DFT results

When monoclinic Pt$_3$Cu$_4$AgO$_8$ (P2/m, no. 10) is calculated with r²SCAN, the V/N is 12.0 A^3/atom. We ran r²SCAN on monoclinic AlBiBa$_2$O$_6$ (P2$_1$/m, no. 11) and found that its V/N is 17.6 A^3/atom.